Calculated properties

With DFT-r2SCAN, we obtain for ScVB4 (P6/mmm) a phonon-limited resistivity at 300 K along the most conductive direction (r2SCAN) of 8.95 μΩ·cm, a resistivity anisotropy ρ_max/ρ_min (r2SCAN) of 2.13, a phonon contribution to the resistivity at 77 K (Ziman formula, r2SCAN meta-GGA) of 0.35 μΩ·cm, a phonon-limited (1/ρ)(dρ/dT) at T = 300 K of 0.55 % per K, an electron transport lifetime τtr at 300 K (Drude model, r2SCAN) of 29.4 fs and a r2SCAN plasma frequency of 3.91 eV.